compound  symmetry  method  remark  result
intermetallic Zr₈Cr  I4/mmm, no. 139  BEEF-vdW  -  DOS within ~0.2 eV of E_F 1.552 states/eV per atom
intermetallic W₂RuPt  Pmmm, no. 47  MACE-MPA-0 (machine-learned potential)  -  volume 15.4 Å^3/atom
intermetallic TiFe₂Sn  P4/mmm, no. 123  PBEsol+DMFT  -  maximum PM-phase persistent d-shell moment 0.154 Bohr magnetons; max. instantaneous d moment 1.696 Bohr magnetons; effective mass enhancement 1.512
SrCaFeH₆ (strontium calcium iron hydride)  F4̄3m, no. 216  GGA-PBEsol  without LO-TO splitting  highest phonon wavenumber at q = 0 (without LO–TO splitting) 1699 cm^-1
intermetallic Rh₄Zn₃Sn  I4/mmm, no. 139  r2SCAN+rVV10  -  formation energy -0.54 eV atom⁻¹
Sr₂NiCuP₂ (strontium nickel copper phosphide)  P6̄m2, no. 187  LDA  -  DOS within ~0.2 eV of E_F 0.402 states/eV per atom
Sn₅Ge₃Pb₄  P3m1, no. 156  MACE-MPA-0 (machine-learned potential)  -  formation energy 0.15 eV atom⁻¹
intermetallic Sc₅In₃  P4/mmm, no. 123  GGA-PBEsol  -  volume 22.2 Å^3/atom